DFT results

With DFT (r2SCAN), we obtain for monoclinic YCuSnSeS2 (No. 9) a formation energy from the elements of -1.19 eV per atom.
Calculations on hexagonal MoRu3 (No. 194) with DFT (r2SCAN) yield a phonon contribution to the basal-plane electrical resistivity at 300 K of 29.83 uOhm cm, a phonon-limited resistivity along the c axis at 300 K of 15.24 uOhm cm, an electron-phonon coupling constant λ of 0.782 and an electron mean free path at 300 K of 3.705 nm.
With vdW-DF3-opt1, we obtain for rhombohedral Hf2Cr3Mn (No. 166) (+3.6% uniaxial strain along [11-20]) a volume per atom of 14.3 Å³ per atom.
With rVV10, we obtain for rhombohedral Y2CBr2 (No. 166) a calculated smallest direct gap of 0.903 eV.
With DFT (r2SCAN), we obtain for Li5AgIn2Al4Se12 (I-4) a harmonic average of the effective mass of holes over crystal directions of 3.637 m_0, an ω_max(Γ) of the simulation cell of 386.2 cm^-1 and an energy relative to the composition-weighted average of Ag3InAl2Se6 and Li3InAl2Se6 in their I-4 forms of 0.455 meV per atom.
Calculations on tetragonal Ag2MgI4 (No. 111) with DFT-PBEsol yield a volume per atom of 35.7 Å³ per atom.
With PET-MAD-S 1.6 (machine-learned potential), we obtain for orthorhombic Nb6Cd3Ag (No. 38) a Debye temperature Θ_D from the average sound velocity of 275.1 K.
With hybrid DFT (HSE06), we obtain for tetragonal KSrTi2O6 (No. 123) an electronic density of states near the Fermi level (within about 0.2 eV) of 0.363 states/eV per atom.
Calculations on hexagonal CsKPdSi2 (No. 187) with DFT-PBEsol yield a volume per atom of 39.7 Å³ per atom.
Calculations on tetragonal LuSc3S4F4 (No. 107) with hybrid DFT (HSE06) yield a formation energy from the elements of -2.96 eV per atom.
With rMS-RPBEl, we obtain for rhombohedral MgCdSeTe (No. 160) a volume per atom of 31.6 Å³ per atom.
With DFT (r2SCAN), we obtain for cubic RhSn2 (No. 225) a formation energy from the elements of -0.40 eV per atom.
With MACE-MPA-0 (machine-learned potential), we obtain for orthorhombic La4Au2Zn5Ag (No. 42) (remark: doubtful: the cell and its end members may not have kept one structure) an energy relative to the composition-weighted average of La2AuAg3 and La2AuZn3 in their Pmm2 forms of -7.338 meV per atom.
Calculations on rhombohedral CaBi2HfO6 (No. 146) with QSGW yield a calculated bandgap of 5.34 eV.
With DFT (LDA), we obtain for cubic In4BiSb3 (No. 215) (+2.4% uniaxial strain along [001]) an E_strained − E_unstrained of 1.925 meV per atom and a uniaxial stress σ (positive in tension) of 0.844 GPa.
With MACE-MPA-0 (machine-learned potential), we obtain for tetragonal CsMg4PAs2 (No. 123) (-2% biaxial strain in the (100) plane) an E_strained − E_unstrained of 3.275 meV per atom and an avg. in-plane stress (+ = tension) of -0.989 GPa.
Calculations on monoclinic HfTiS3Se (No. 8) with r2SCAN+D3(BJ) (remark: without LO-TO splitting) yield a highest Γ-point phonon frequency of 352 cm^-1.
Calculations on tetragonal Li2HgTe2 (No. 139) with evGW0@r2SCAN yield a calculated bandgap of 1.67 eV.
Calculations on NaGaIn2Cl6 (R-3) with hybrid DFT (HSE06) yield a calculated bandgap of 3.35 eV.
With vdW-DF3-opt2, we obtain for cubic TaOs3 (No. 221) a volume per atom of 14.9 Å³ per atom.
With HSE12, we obtain for orthorhombic Hf3ScN (No. 63) a calculated bandgap of 0.00 eV.
Calculations on orthorhombic Mg3CdO4 (No. 65) with DFT-PBEsol yield a calculated bandgap of 2.26 eV.
With DFT (r2SCAN), we obtain for ThCr2Si2-type SrCo2Si2 (No. 139) (-1% biaxial strain in the (001) plane) a strain perpendicular to the (001) plane of 1.472 %.
Calculations on monoclinic Hf3Te2SH3Br3 (No. 8) with MACE-MPA-0+D3(BJ) (machine-learned potential) yield a formation energy from the elements of -1.17 eV per atom.